Calculations on α-NaNH<sub>2</sub> [Fddd, orthorhombic] with DFT-r2SCAN yield a 2p orbital population per N atom (occupied states) of 4.5, a normalized first moment of the occupied N 2p projected density of states about the VBM of -2.48 eV, a 1s orbital population per H atom (occupied states) of 0.4 and a normalized first moment of the occupied H 1s projected density of states about the VBM of -5.55 eV. Calculations on Pd<sub>8</sub>In<sub>2</sub>Bi [P4/mmm, tetragonal] with DFT-r2SCAN yield a DOS at the Fermi level of 0.25 per eV per atom. With DFT-r2SCAN, we obtain for Sr<sub>2</sub>NiAuSn<sub>4</sub> [Amm2, orthorhombic] a bulk modulus of 60 GPa. Calculations on HfTiSi<sub>2</sub>As<sub>2</sub> [P4mm, tetragonal] with DFT-r2SCAN yield a 5d orbital population per Hf atom (occupied states) of 3.2, an occupied Hf 5d band centre relative to E<sub>F</sub> of -2.70 eV, a 3d orbital population per Ti atom (occupied states) of 3.0, an occupied Ti 3d band centre relative to E<sub>F</sub> of -1.84 eV, a 3p orbital population per Si atom (occupied states) of 2.9 and a 4s orbital population per As atom (occupied states) of 1.6. With DFT-r2SCAN, we obtain for CaYRh<sub>4</sub>Sn<sub>2</sub> [P-6m2, hexagonal] a bare conduction-electron plasma energy E<sub>p</sub> of 3.98 eV, a minimum unscreened ħω_p over polarizations of 2.17 eV, a lowest plasmon energy of 12.55 eV, a plasmonic figure of merit −ε′/ε″ at 633 nm of 0.35, a solar absorptance of an opaque sample of 40 % and a T<sub>vis</sub> of a 10 nm film of 31 %. Calculations on Ba<sub>2</sub>GdPaO<sub>6</sub> [C2/m, monoclinic] with DFT-r2SCAN yield a main component V<sub>zz</sub> of the EFG tensor at Ba of -8.05 ×10²¹ V/m², an EFG asymmetry (Ba) of 0.60, an absolute value of the nuclear quadrupole coupling constant of barium of 45.9 MHz, a highest ν<sub>NQR</sub>(Ba) of 24.3 MHz, a main component V<sub>zz</sub> of the EFG tensor at Gd of -4.49 ×10²¹ V/m² and an EFG asymmetry (Gd) of 0.35. With DFT-r2SCAN, we obtain for stillwellite-type BaBPO<sub>5</sub> a heat of formation of -2.9 eV atom⁻¹. With r2SCAN+rVV10, we obtain for vacancy-ordered double perovskite Rb<sub>2</sub>PdCl<sub>6</sub> an effective mass of electrons of 0.72 m_e. With DFT-r2SCAN, we obtain for Pd<sub>4</sub>BBi [C2/c, monoclinic] an interband ε<sub>2</sub> averaged over 800–2500 nm of 47. Calculations on Pb2PtBr8 [C2/m] with r2SCAN+rVV10 yield an energy spacing of the two uppermost valence bands of 0.34 eV. With r2SCAN+U, we obtain for FeVF<sub>6</sub> [R-3, rhombohedral] a J<sub>s</sub> of 0.35 T. With DFT-r2SCAN, we obtain for Gd4RuCd [F-43m] a bulk modulus of 57 GPa. With DFT-r2SCAN, we obtain for HfPd<sub>5</sub>Al<sub>4</sub> [P4/mmm, tetragonal] a bulk modulus of 167 GPa. With DFT-r2SCAN, we obtain for Eu<sub>2</sub>As<sub>6</sub>O<sub>11</sub> [P1, triclinic] a nearest-neighbour As–O distance of 1.68 Å and a nearest-neighbour Eu–O distance of 2.46 Å. Calculations on Y<sub>4</sub>PdIn [F-43m, cubic] with DFT-r2SCAN yield a DOS at the Fermi level of 0.94 per eV per atom. Calculations on InGa<sub>6</sub>Sn<sub>2</sub> [C2/m, monoclinic] with DFT-r2SCAN yield an imaginary part of the interband dielectric function at 0.5 eV of 113, an imaginary part of the interband dielectric function at 0.75 eV of 103, an imaginary part of the interband dielectric function at 1 eV of 84, an imaginary part of the interband dielectric function at 1.25 eV of 79, an imaginary part of the interband dielectric function at 1.5 eV of 59 and an imaginary part of the interband dielectric function at 2 eV of 34. Calculations on Ti<sub>2</sub>FeRh<sub>5</sub>B<sub>2</sub> [P4/mbm, tetragonal] with DFT-r2SCAN yield a heat of formation of -0.6 eV atom⁻¹. With DFT-r2SCAN, we obtain for SmY<sub>3</sub>V<sub>4</sub>O<sub>16</sub> [C222, orthorhombic] a m*<sub>DOS</sub> (electrons) of 1.2 m_e, a CB effective density of states at 300 K of 3.3e+19 cm⁻³, an energy separation to the next conduction band of 0.35 eV, a hole eff. mass of 4.5 m_e, a density of states effective mass of holes of 6.2 m_e and a VB effective density of states at 300 K of 3.9e+20 cm⁻³. With r2SCAN+rVV10 shifted to the HSE06 gap, we obtain for CsRb<sub>2</sub>Cd<sub>2</sub>Cl<sub>7</sub> [I4/mmm, tetragonal] an absorption threshold for vertical transitions at α = 1 μm⁻¹ of 4.46 eV, a theoretical excess of the optical onset over the energy gap of 0.56 eV, an absorption threshold for vertical transitions at α = 10 μm⁻¹ of 5.98 eV, a direct optical absorption coefficient α at λ = 589 nm of 0.00 per μm and a limiting efficiency of a 0.5-micrometre-thick solar cell based on the direct absorption spectrum of 0.0 %. Calculations on SrCaZnGa [Amm2, orthorhombic] with DFT-r2SCAN yield a C11 of 77.5 GPa, a C12 of 22.6 GPa, a C13 of 24.8 GPa, a C22 of 34.3 GPa, a C23 of 24.2 GPa and a C33 of 40.2 GPa. With DFT-r2SCAN, we obtain for HfPd<sub>6</sub>Cu<sub>2</sub> [C2/m, monoclinic] a heat of formation of -0.4 eV atom⁻¹. Calculations on Zr2RuAu [P4/mmm] with DFT-r2SCAN (remark: metallic, and in good metals electrons carry most of the heat) yield a Pugh ratio (K/G) of 3.84, a v<sub>l</sub> of 4.52 km/s, a transverse elastic wave velocity v<sub>t</sub> of 1.99 km/s, a Debye-averaged speed of sound of 2.24 km/s, a Debye temperature of 252 K and a minimum lattice thermal conductivity of 0.67 W/(m·K). With DFT-r2SCAN, we obtain for V<sub>5</sub>Ga<sub>2</sub>Si [I4/mcm, tetragonal] a shear modulus of elasticity of 99.7 GPa, an elastic modulus of 243 GPa, a Poisson's ratio σ of 0.22, a density of 6.35 g cm⁻³, a modulus of hydrostatic compression of 145 GPa and a universal elastic anisotropy index of 0.14. With DFT-r2SCAN, we obtain for La<sub>2</sub>AgSn [P4/mmm, tetragonal] a real permittivity ε′ at 633 nm of -2.1 and an ε″(633 nm) of 16. Calculations on Sn<sub>6</sub>Te<sub>3</sub>Se<sub>2</sub>S [C2/m, monoclinic] with r2SCAN+rVV10 yield a lightness in the CIE L*a*b* color space of 86, a CIELAB a* of 3, a color parameter b* of 0.00 and a C* (CIELAB color) of 3. Calculations on La<sub>6</sub>Bi<sub>3</sub>SbTe<sub>2</sub> [C2/m, monoclinic] with r2SCAN+rVV10 yield a 5d orbital population per La atom (occupied states) of 2.0, a 4f orbital population per La atom (occupied states) of 0.2, an occupied La 4f band centre relative to E<sub>F</sub> of -1.89 eV, a 6s orbital population per Bi atom (occupied states) of 1.6, an occupied Bi 6s band centre relative to E<sub>F</sub> of -10.79 eV and a 6p orbital population per Bi atom (occupied states) of 3.7. With DFT-r2SCAN, we obtain for LiIrGa2 [Fm-3m] a bulk modulus of 142 GPa. Calculations on RbS<sub>2</sub>AtO<sub>8</sub> [C2/m, monoclinic] with r2SCAN + spin-orbit coupling yield a VB spin splitting of 0.00 meV, a valence-band spin-splitting constant of 0.00 eV Å, a spin splitting Δ<sub>CB</sub> of 0.00 meV and a spin-splitting strength α in the conduction band of 0.00 eV Å. Calculations on Ca<sub>2</sub>MgIn<sub>8</sub> [P4/mmm, tetragonal] with DFT-r2SCAN yield a plasma energy of 5.81 eV, a v<sub>F</sub>,rms of 9.14 ×10⁵ m/s, a product of electrical resistivity ρ and carrier mean free path λ of 14.0 ×10⁻¹⁶ Ω m², a minimum unscreened plasma frequency of 5.74 eV, a largest principal plasma frequency of 5.95 eV and a resistivity × MFP along the best axis of 13.1 ×10⁻¹⁶ Ω m². With r2SCAN+rVV10, we obtain for ZnIn<sub>2</sub>Bi [P4/mmm, tetragonal] a theoretical band gap of 0.0 eV. Calculations on the 119Sn Mössbauer spectrum of Cu<sub>2</sub>NiSnS<sub>4</sub> [C2, monoclinic] with DFT-r2SCAN yield a chemical isomer shift of tin relative to SnO<sub>2</sub> or CaSnO<sub>3</sub> of 1.73 mm/s, a tin quadrupole splitting Δ of -0.17 mm/s, a main component V<sub>zz</sub> of the EFG tensor at Sn of 2.03 ×10²¹ V/m² and an EFG asymmetry (Sn) of 0.46. With r2SCAN+rVV10, we obtain for CsRbZn<sub>2</sub>As<sub>2</sub> [P-3m1, trigonal] a heat of formation of -0.6 eV atom⁻¹.